First-principles data

Q: What does EDIP (force field) give for 2H-SiC [P63mc, no. 186] (uniaxial [11-20] strain of -1%)?
A: The energy relative to the unstrained cell is 1.289 meV/atom and the uniaxial stress, positive in tension is -3.972 GPa.

Q: What does MACE-MPA-0+D3(BJ) (machine-learned potential) give for SnPbCs2Br6 [Fm-3m, no. 225] (uniaxial [001] strain of +0.8%)?
A: The energy relative to the unstrained cell is 0.357 meV/atom and the uniaxial stress, positive in tension is 0.346 GPa.

Q: What does DFT-PBEsol give for In7NP3As3 [Imm2, no. 44] (ε_biax = +0.75% in the (001) plane)?
A: The energy relative to the unstrained cell is 0.688 meV/atom and the mean in-plane stress, positive in tension is 0.625 GPa.

Task: estimate the PET-OMat-S (machine-learned potential) result for Hf3SiNb2N6 [P-3m1, no. 164] (uniaxial [11-20] strain of +0.5%).
Answer: energy relative to the unstrained cell 0.161 meV/atom and uniaxial stress, positive in tension 0.933 GPa

Q: What does PET-OMAD-S+D3(BJ) (machine-learned potential) give for ZnCd3S4 [P-43m, no. 215] (sheared by +4.5% between the [001] and [110] axes)?
A: The energy relative to the unstrained cell is 4.119 meV/atom and the shear stress is 1.299 GPa.

Q: What does DFT-PBE give for ZrHfSrBaO6 [F-43m, no. 216] (ε_biax = +2% in the (001) plane)?
A: The energy relative to the unstrained cell is 11.60 meV/atom and the mean in-plane stress, positive in tension is 6.332 GPa.

Q: What does PET-OMat-S (machine-learned potential) give for T1-Mo5Si3 (ε_biax = +3% in the (110) plane)?
A: The energy relative to the unstrained cell is 32.97 meV/atom and the mean in-plane stress, positive in tension is 11.53 GPa.

Q: What does rigid-ion Morse (force field) give for ZnMgO2 [P-4m2, no. 115] (-3% biaxial (001) strain at constant perpendicular cell length)?
A: The energy relative to the unstrained cell is 20.30 meV/atom and the mean in-plane stress, positive in tension is -9.793 GPa.

Q: What does GFN1-xTB (tight binding) give for GaIn3N4 [P3m1, no. 156] (ε_biax = +0.5% in the (0001) plane)?
A: The energy relative to the unstrained cell is 0.355 meV/atom and the mean in-plane stress, positive in tension is 0.703 GPa.

Task: estimate the MACE-MPA-0 (machine-learned potential) result for VZr2HfN4 [P4mm, no. 99] (ε_biax = +2% in the (001) plane).
Answer: energy relative to the unstrained cell 13.00 meV/atom and mean in-plane stress, positive in tension 8.734 GPa

Task: estimate the MEAM (force field) result for L12 Ni3Mn [Pm-3m, no. 221] (uniaxial [111] strain of +2%).
Answer: energy relative to the unstrained cell 3.251 meV/atom and uniaxial stress, positive in tension 4.590 GPa

Task: estimate the DFT-PBEsol result for Mg2Zn3O5 [R3m] (-3% biaxial strain in the (10-10) plane).
Answer: energy relative to the unstrained cell 12.96 meV/atom and mean in-plane stress, positive in tension -5.634 GPa

Task: estimate the DFT (LDA) result for CdHgTe2 [R3m] (-1.5% uniaxial strain along [1-100]).
Answer: energy relative to the unstrained cell 0.954 meV/atom and uniaxial stress, positive in tension -0.607 GPa

Task: estimate the MACE-MPA-0 (machine-learned potential) result for Zr2TiSiO8 [Cmmm] (-3% uniaxial strain along [100], other dimensions held).
Answer: energy relative to the unstrained cell 14.21 meV/atom and uniaxial stress, positive in tension -13.99 GPa

Task: estimate the DFT-PBEsol result for In5P4Sb [R3m, no. 160] (ε_biax = -1% in the (0001) plane).
Answer: energy relative to the unstrained cell 2.141 meV/atom and mean in-plane stress, positive in tension -1.265 GPa

Task: estimate the REBO (force field) result for a sheet of MoS2 (+0.8% uniaxial strain in its plane, at right angles to a shortest lattice vector).
Answer: energy relative to the unstrained cell 0.811 meV/atom and uniaxial stress, positive in tension 1.121 N/m

Q: What does DFT-PBE give for SnCe2SiO8 [I-4m2, no. 119] (ε_biax = +1% in the (110) plane)?
A: The energy relative to the unstrained cell is 1.514 meV/atom and the mean in-plane stress, positive in tension is 1.683 GPa.

Q: What does PBE+D3(BJ) give for Mo2SSe3 [P3m1] (+1.5% biaxial strain in the (0001) plane)?
A: The energy relative to the unstrained cell is 6.107 meV/atom and the mean in-plane stress, positive in tension is 3.411 GPa.

Q: What does PET-OMat-S (machine-learned potential) give for diopside (MgCaSi2O6) (uniaxially strained by +1.5% along [010], zero transverse strain)?
A: The energy relative to the unstrained cell is 1.236 meV/atom and the uniaxial stress, positive in tension is 2.288 GPa.

Q: What does DFT-PBE give for AlInAsSb [Pmm2, no. 25] (ε_biax = -0.5% in the (001) plane)?
A: The energy relative to the unstrained cell is 0.445 meV/atom and the mean in-plane stress, positive in tension is -0.383 GPa.

Q: What does PET-MAD-S 1.6 (machine-learned potential) give for Nb2CN [Cmmm, no. 65] (sheared by +0.75% between the [010] and [001] axes)?
A: The energy relative to the unstrained cell is -0.217 meV/atom and the shear stress is 0.027 GPa.

Task: estimate the DFT-PBEsol result for Ti2CaBaO6 [P4/mmm, no. 123] (uniaxial [001] strain of +1%).
Answer: energy relative to the unstrained cell 1.042 meV/atom and uniaxial stress, positive in tension 2.799 GPa

Q: What does PET-OMat-S (machine-learned potential) give for NbP [I41md, no. 109] (ε_biax = -1% in the (110) plane)?
A: The energy relative to the unstrained cell is 4.251 meV/atom and the mean in-plane stress, positive in tension is -4.298 GPa.

Q: What does DFT-PBE give for NbTaAl2O8 [Cm, no. 8] (ε_biax = -3% in the (001) plane)?
A: The energy relative to the unstrained cell is 17.77 meV/atom and the mean in-plane stress, positive in tension is -7.252 GPa.